## gas-phase reaction Al(CH3)2Cl + PH3 → Al(CH3)2(PH2) + HCl
ωB97X-D3(BJ) results
length of the newly formed Al–P bond in the first product: 2.32 angstrom
Mayer bond order (MBO) of the newly formed Al–P bond in the first product: 1.06
Hirshfeld charge q(Al) in the first product: 0.52 e
H-Cl distance (new bond, second product): 1.28 angstrom
H-Cl Mayer BO (bond formed, product 2): 0.99